DFT results

With DFT (PBEsol), we obtain for Ag4 Cu1 Pd5 (space group P4/mmm, No. 123) a formation energy of 0.0 eV/atom. Calculations on Mg3 S2 Sn3 Te4 (space group P4mm, No. 99) with DFT (PBEsol) yield a formation energy of -0.6 eV/atom.